Calculations on NbMoN2 (space group P-3m1) (-2% uniaxial strain along [0001]) with PBE yield an a-axis length of 2.906 angstrom, a unit-cell edge length c of 5.639 angstrom, a density ρ of 8.732 g/cm3, an average nearest-neighbor distance ⟨dNN⟩ of 2.184 angstrom, a minimum distance from Nb to its nearest neighbors of 2.206 angstrom and a longest Nb bond length in the first coordination shell of 2.206 angstrom. With WC, we obtain for MoNbCo6 (space group P-6m2, #187) (remark: doubtful: it includes the strain energy of another functional's geometry) a heat of formation of -0.2 eV per atom.